| crystal | case | method | remark | result |
|---|---|---|---|---|
| reaction IrCp(CO)2* → Ir(cyclo[CCHCHCHCH])(CO)2* + H* on Ir(111) precovered with 1.2 (Cp) per nm² | 1.61 nm² cell | RPBE//rev-vdW-DF2 | - | transition-state energy referenced to the vapor-phase reactant -0.36 eV; change in apparent activation energy relative to the clean surface, both measured from the gas phase 0.32 eV |
| cleavage of adsorbed Rh(CH2CHCH2)(CO)2 to adsorbed Rh(CH2CHCH2)(CO) plus adsorbed CO on Si-terminated MnP-type RhSi(011) (b < a < c) precovered to 12.6 Si per nm² | 1.58 nm² cell | optB88-vdW//rev-vdW-DF2 | the same calculation in rev-vdW-DF2 missed its lab check on clean surfaces' barriers; the barrier may be too high, as the path starts above the reactants' lowest state; the search may have missed a lower arrangement of the layer | transition-state energy referenced to the vapor-phase reactant -1.09 eV |
| the reaction chd* → cyclo[CH2CHCHCHCHCH]* + H* on Rh(111) precovered with 11.9 H per nm² | 1.01 nm² cell, chd: 1,3-cyclohexadiene | r²SCAN+rVV10//rev-vdW-DF2 | the same calculation in rev-vdW-DF2 missed its lab check on clean surfaces' barriers; any barrier to entering the layer is left out; the slab's lower magnetic state isn't used | transition-state energy referenced to the vapor-phase reactant -1.88 eV |
| reaction Ru(C2H5)Cp(CO)2* → Ru(C2H5)(CO)2* + (Cp)* on Ru(10-15) precovered with 4.1 C2H5 per nm² | 1.69 nm² cell | rev-vdW-DF2 | this method missed its lab check on clean surfaces' barriers; the barrier may be far too high, as the path may not begin at the reactant's lowest pose; the saddle has no imaginary mode on a rigid slab; any barrier to entering the layer is left out; DFT didn't follow the whole path | transition-state energy referenced to the vapor-phase reactant -0.93 eV |